crystal; symmetry; case; functional; remark; result; expt.
BaZn2AlGe(100); No. 107; thickness t = 13.3 Å; MACE-MPA-0 (machine-learned potential); -; surface formation energy 0.68 J m-2; -
PtAg3; No. 221; aluminum-on-silver substitution, 1 out of 24; DFT-r2SCAN; -; energy of substitution -1.64 eV; -
SrAgCu2Sb2; No. 164; -; PET-MAD-S 1.6 (machine-learned potential); without LO-TO splitting; highest Γ-point phonon frequency 169 cm⁻¹; -
Ti2Ir2Au; No. 127; palladium-on-iridium substitution, 1 out of 12; PET-OMat-S (machine-learned potential); -; energy of substitution 0.25 eV; -
double perovskite Ca2FeReO6; -; -; DFT-HSE06; doubtful; magnetic moment 0.30 μ_B/atom; saturation moment per atom = 0.24 μB (double perovskite)
HfSeTe; No. 1; neutral selenium-site vacancy (site 1 of 5), 30 atoms/cell; rVV10; doubtful: it relaxed to a cell whose proportions differ from the given one's by over 8%; DOS within ~0.4 eV of EF 0.390 states/eV per atom; -
Sc3Pt2In(101); No. 123; thickness t = 9.4 Å; HISS; -; vacuum work function 3.83 eV; -
SnZrBr6; No. 12; 2D sheet, 1 monolayer; r2SCAN+D3(BJ); -; cleavage energy 0.19 J m-2; -